With DFT-PBEsol, we obtain for AuCd2 (Immm) an average volume per atom of 19.1 Å³ per atom.